a single Zn adatom at a B step (with a triangular microfacet) of Al(111); transition-state theory on PBEsol with r2SCAN+rVV10's prefactor (remark: the same calculation in r2SCAN+rVV10 missed its lab check on barriers; only a scale, as the barrier is under 3 kT); rate per path of hopping on the terrace (100 °C): 1.3e+11 s⁻¹; rate per path of hopping on the terrace (250 °C): 2.8e+11 s⁻¹; rate per path of hopping on the terrace (400 °C): 4.3e+11 s⁻¹
a shorted capacitor of polar (Pca21) ZrO2 (001) between Mo(110) electrodes, 8 cation planes thick, bcc Mo strained to fit the film, abrupt single-domain model, polarization counted from cubic fluorite, with 1/2 O removed and 1/2 N added for each outermost cation at its top interface, polarized away from the top interface, planes counted from the interface that the polarization points away from; r2SCAN+rVV10 (remark: not checked against measurements); mean cation Bader charge in cation plane 7: 2.67 e; mean cation Bader charge in cation plane 8: 2.25 e
clean α-Al2O3(1-102) surface, surface O atom (bonded to 3 Al, and to Hf of the adsorbate; 0.2 Å above the adsorbate-free surface's top heavy atom; one of 2 alike) beside intact adsorbed HfCl4, θ = 0.82 nm⁻²; r2SCAN ΔSCF on r2SCAN+rVV10 geometries (remark: its lab check passed, but had no case like this); core-level O 1s binding energy (from the vacuum level of the adsorbate-free surface, calibrated to one measured line): 535.70 eV; core-level O 1s binding-energy shift (relative to the substrate's own line): -0.32 eV; initial-state part of the O 1s shift (relative to the substrate's own line): 0.09 eV; final-state (screening) part of the O 1s shift (relative to the substrate's own line): -0.41 eV
hydroxylated (101) face of α-cristobalite SiO2 with 4.9 OH nm⁻² present as single silanols, band of the Si-O stretch of O bonded to Si and Zr (one mode per cell) at the reacting site before the step Zr-O-H* + HfCl4 → Zr-O-HfCl3* + HCl (earlier: ZrCl4 binds at O-H and loses Cl as HCl, then H2O replaces the grafted group's Cl with OH, releasing HCl (three times)), supercell cross-section 1.6 nm²; r2SCAN+rVV10; mean length of the stretching bonds: 1.609 Å; Cartesian force constant between the bond's two atoms (along the bond): 26.2 eV/Å²; share of the named motion in the band: 43 %